Simulation summary

Within r²SCAN+rVV10, CO adsorbed on bare InAs(110) (coverage 0.64 per nm², intact) is found to have a shortest bond from adsorbate C to surface In of 2.59 Å and a largest C-O bond length change, adsorbed minus free molecule of -0.003 Å.